Computed values

1. monoclinic RbAlGeO4 (space group Cc): PBE ΔH_f -2.24 eV per atom
2. V2OS2 (space group I4/mmm): r²SCAN ΔH_f -1.56 eV per atom
3. HfSCl (space group Pmmn): HSE06+D3 ΔH_f -1.84 eV per atom
4. NiAs-type BaO (space group P63/mmc): HSEsol ΔH_f -2.52 eV per atom [experiment: BaO (NaCl type, Fm-3m): formation enthalpy -553.5 kJ/mol (298 K)]